crystal & space group & case & functional & result & experimental value \\
\hline
Al3GaPAs3 & No. 8 & - & r2SCAN & lowest Γ-point phonon frequency excluding acoustic modes (imaginary reported as negative) 74.83 cm-1 & - \\
MnIr8 & I4/mmm & - & MACE-MPA-0 (machine-learned potential) & lowest Γ-point phonon frequency excluding acoustic modes (imaginary reported as negative) 98.61 cm-1 & - \\
Ga3InP3Sb & No. 6 & +6.75% [010]/[100] shear strain & HSE06 & lowest Γ-point phonon frequency excluding acoustic modes (imaginary reported as negative) 51.52 cm-1 & - \\
CdZn4S3Te2 & R3m & - & HISS & lowest Γ-point phonon frequency excluding acoustic modes (imaginary reported as negative) 31.11 cm-1 & - \\
Pt2LuLa & No. 38 & - & PET-MAD-S 1.6 (machine-learned potential) & lowest Γ-point phonon frequency excluding acoustic modes (imaginary reported as negative) 60.11 cm-1 & - \\
4H-zinc sulphide & No. 186 & - & PBEsol & lowest Γ-point phonon frequency excluding acoustic modes (imaginary reported as negative) 55.41 cm-1; mean phonon thermal conductivity κ_ph at a temperature of 300 K 34.22 W m-1 K-1; lattice contribution to the thermal conductivity normal to the c axis at 300 K 34.77 W m-1 K-1; lattice thermal conductivity in the c direction at 300 K 33.11 W m-1 K-1; direction-averaged lattice contribution to the thermal conductivity at 300 K with every element isotopically pure 38.69 W m-1 K-1 & ZnS (F-43m): thermal conductivity 27 W/(m K) (m-ZnS grade); ZnS (cubic, F-43m): thermal conductivity 0.27 W/(cm K) (300 K); ZnS (wurtzite, P63mc): thermal conductivity 27 W/(m K) (in the basal plane) \\
RbYSeTe & R3m & - & r2SCAN & lowest Γ-point phonon frequency excluding acoustic modes (imaginary reported as negative) 68.82 cm-1; mean phonon thermal conductivity κ_ph at a temperature of 300 K 2.494 W m-1 K-1; lattice contribution to the thermal conductivity normal to the c axis at 300 K 2.915 W m-1 K-1; lattice thermal conductivity in the c direction at 300 K 1.654 W m-1 K-1; direction-averaged lattice contribution to the thermal conductivity at 300 K with every element isotopically pure 2.522 W m-1 K-1 & - \\
Ta2ScLaO8 & No. 5 & same cell size and shape as LaLuTa2O8 & PBEsol & lowest Γ-point phonon frequency excluding acoustic modes (imaginary reported as negative) 64.50 cm-1 & - \\
aluminium vanadate & No. 216 & +1% isotropic strain within the (001) plane & PBEsol & lowest Γ-point phonon frequency excluding acoustic modes (imaginary reported as negative) 34.23 cm-1 & - \\
Ga3P2As & No. 119 & -1% isotropic strain within the (001) plane & r2SCAN & lowest Γ-point phonon frequency excluding acoustic modes (imaginary reported as negative) 87.92 cm-1 & - \\
Al3AgTi2 & No. 65 & -1.5% isotropic strain within the (010) plane & PBEsol & lowest Γ-point phonon frequency excluding acoustic modes (imaginary reported as negative) 120.5 cm-1 & - \\
AlCuMn & No. 129 & - & r2SCAN & lowest Γ-point phonon frequency excluding acoustic modes (imaginary reported as negative) 144.8 cm-1 & - \\
ZnCd3Te4 & No. 38 & under uniaxial strain of +1.5% in the [100] direction & HSE06 & lowest Γ-point phonon frequency excluding acoustic modes (imaginary reported as negative) 32.27 cm-1 & - \\
Ca3MgO4 & No. 215 & - & HISS & lowest Γ-point phonon frequency excluding acoustic modes (imaginary reported as negative) 170.5 cm-1 & - \\
TiGe2O6 & No. 162 & - & LDA & lowest Γ-point phonon frequency excluding acoustic modes (imaginary reported as negative) 157.9 cm-1; average high-frequency dielectric constant 5.841; n_avg (long-wavelength limit, mean over directions) 2.417; optical anisotropy Δn (n_e − n_o) 0.102 & - \\
SrCa2Ga2As4 & C2/m & - & PBEsol & lowest Γ-point phonon frequency excluding acoustic modes (imaginary reported as negative) 71.48 cm-1 & - \\
MgZnI3Br & P1 & - & rVV10 & lowest Γ-point phonon frequency excluding acoustic modes (imaginary reported as negative) 39.37 cm-1 & - \\
Y2SiMoO8 & No. 82 & +2.4% isotropic strain within the (001) plane & r2SCAN+D3(BJ)-ATM & lowest Γ-point phonon frequency excluding acoustic modes (imaginary reported as negative) 110.2 cm-1; average high-frequency dielectric constant 4.302; n_avg (long-wavelength limit, mean over directions) 2.074; optical anisotropy Δn (n_e − n_o) -0.091 & - \\
TaAl2C3 & No. 164 & +2% (10-10) biaxial strain, out-of-plane dimension fixed & r2SCAN & lowest Γ-point phonon frequency excluding acoustic modes (imaginary reported as negative) -48.95 cm-1 & - \\
Sc4SbGaN2 & P-6m2 & - & PBEsol & lowest Γ-point phonon frequency excluding acoustic modes (imaginary reported as negative) 71.11 cm-1; 300 K lattice-scattering resistivity in the basal plane 22.35 μΩ·cm; ρ_c (phonon-limited, 300 K) 105.3 μΩ·cm; total EPC strength λ 0.381; electron MFP at 300 K 6.203 nm & - \\
TaCo2Si2 & No. 139 & - & PBEsol & lowest Γ-point phonon frequency excluding acoustic modes (imaginary reported as negative) 128.5 cm-1 & - \\
TaNb3C2As2 & P3m1 & on the lattice of TaNb3C2P2 & PBEsol & lowest Γ-point phonon frequency excluding acoustic modes (imaginary reported as negative) 117.0 cm-1 & - \\
ZnNaRbS2 & No. 15 & +5.4% [010]/[100] shear strain & r2SCAN & lowest Γ-point phonon frequency excluding acoustic modes (imaginary reported as negative) 39.59 cm-1; average high-frequency dielectric constant 3.721; n_avg (long-wavelength limit, mean over directions) 1.929 & - \\
Cd6S3SeTe2 & No. 156 & - & Stillinger-Weber (force field) & lowest Γ-point phonon frequency excluding acoustic modes (imaginary reported as negative) 33.30 cm-1 & - \\